Simulation summary

Q: What does GGA-PBEsol give for Y3PdAg2 [P4/mmm] (on the lattice of Y3PdZn2)?
A: The density of states N(E) averaged over approximately EF ± 0.2 eV is 0.733 states/eV per atom.

Q: What does HSE06 hybrid DFT give for Co2NiGa3 [P4/mmm]?
A: The density of states N(E) averaged over approximately EF ± 0.2 eV is 0.166 states/eV per atom.

Q: What does GGA-PBEsol give for TiCu2Al4 [R-3m] (fixed TiPt2Al4 cell)?
A: The density of states N(E) averaged over approximately EF ± 0.2 eV is 0.391 states/eV per atom.

Task: estimate the OFR2 result for ReNCl [P4/nmm].
Answer: density of states N(E) averaged over approximately EF ± 0.2 eV 0.551 states/eV per atom, spin polarization near EF -5.78 % and maximum spin magnetic moment on a single atom 0.728 μ_B

Task: estimate the r2SCAN+rVV10 result for TiWCoCu [Pm].
Answer: density of states N(E) averaged over approximately EF ± 0.2 eV 0.519 states/eV per atom, spin polarization near EF 11.55 % and maximum spin magnetic moment on a single atom 1.211 μ_B

Q: What does r2SCAN meta-GGA give for LaZnSn2 [P21/m]?
A: The density of states N(E) averaged over approximately EF ± 0.2 eV is 0.386 states/eV per atom.

Q: What does N12 give for TiNi2Pt [P4/mmm] (remark: doubtful: the average over energy may be far from the value at the Fermi level itself, and can even change the other way)?
A: The density of states N(E) averaged over approximately EF ± 0.2 eV is 0.480 states/eV per atom.

Q: What does r2SCAN meta-GGA give for Ta8In [I4/mmm]?
A: The density of states N(E) averaged over approximately EF ± 0.2 eV is 0.918 states/eV per atom.

Q: What does PBEsol+SOC give for anti-ThCr2Si2-type Dy2BiO2 (pressurized to 10 GPa)?
A: The density of states N(E) averaged over approximately EF ± 0.2 eV is 2.111 states/eV per atom, the maximum spin magnetic moment on a single atom is 4.677 μ_B and the largest absolute orbital contribution to an atom's magnetic moment is 2.829 μ_B.

Task: estimate the vdW-DF2 result for CoNiGe2Si2 [R3m].
Answer: density of states N(E) averaged over approximately EF ± 0.2 eV 0.252 states/eV per atom

Task: estimate the SCAN result for SrRh2O6 [P-31m] (remark: doubtful: the average over energy may be far from the value at the Fermi level itself, and can even change the other way).
Answer: density of states N(E) averaged over approximately EF ± 0.2 eV 0.481 states/eV per atom

Task: estimate the GGA-PBEsol result for ScCo2Ga [Cmcm].
Answer: density of states N(E) averaged over approximately EF ± 0.2 eV 0.836 states/eV per atom, spin polarization near EF -27.91 %, Hill-averaged shear modulus GH 58.04 GPa, Hill Young's modulus EH 153.2 GPa, maximum spin magnetic moment on a single atom 0.597 μ_B and Poisson's ratio from the Hill-averaged bulk and shear moduli 0.320

Q: What does SG4 give for AuCu [Pm-3m] ((001) in-plane biaxial strain of -2.4%)?
A: The density of states N(E) averaged over approximately EF ± 0.2 eV is 0.305 states/eV per atom, the ⟨vF⟩ is 10.54 10⁵ m/s and the average in-plane stress (tensile positive) is 0.822 GPa.

Q: What does r2SCAN meta-GGA give for LuTe [P-6m2] (on the lattice of HfTe)?
A: The density of states N(E) averaged over approximately EF ± 0.2 eV is 0.879 states/eV per atom and the ⟨vF⟩ is 4.114 10⁵ m/s.

Task: estimate the rMS-RPBEl result for CrPd3 [I4/mmm] ((001) in-plane biaxial strain of -1.6%).
Answer: density of states N(E) averaged over approximately EF ± 0.2 eV 1.152 states/eV per atom, spin polarization near EF 60.27 % and maximum spin magnetic moment on a single atom 3.267 μ_B

Q: What does r2SCAN meta-GGA give for BaRhCoSn2 [P4/nmm] (fixed BaRhIrSn2 cell) (remark: doubtful)?
A: The density of states N(E) averaged over approximately EF ± 0.2 eV is 0.868 states/eV per atom.